Au4Sc3 (I4/mmm, no. 139) was studied in PBEsol, where its ΔHf equals -0.7 eV per atom.
Within LDA+SOC, ScCu5 (F-43m) is found to have a ΔHf of -0.2 eV per atom.
Within TM, In3Ga2As3Sb2 (I-4m2) (-1.6% uniaxial strain along [100]) (remark: doubtful: the cell isn't fully relaxed) is found to have an average volume per atom of 28 Å³ per atom.
MnFeGe (Pmmn) was studied in LDA, where its E_MCA/V (easy axis positive) equals -0.627 MJ/m³, its atomic orbital magnetic moment (most magnetic element) equals 0.034 μB, its νH equals 0.340, its polycrystalline longitudinal elastic wave velocity vl equals 5.422 km/s, its speed of sound (shear waves, polycrystal) equals 2.668 km/s and its θD from the mean sound velocity equals 388.8 K.
Within PBEsol, Ni5CoFe4Mn2 (Pmm2, no. 25) is found to have an average volume per atom of 11 Å³ per atom.
CaB2O4 (Cccm, no. 66) was studied in r2SCAN-L, where its effective mass of electrons equals 1.22 m_0.
Within PET-OMat-S (machine-learned potential), RuAc2NaSe6 (Fm-3m, no. 225) (remark: not the ground state) is found to have a ΔHf of -0.9 eV per atom.
Hg2Cd2MgTe5 (C2/m, no. 12) (pressure: 8 GPa) was studied in OFR2, where its density of electronic states g(E) within roughly 0.2 eV on either side of the Fermi level equals 0.395 states/eV per atom.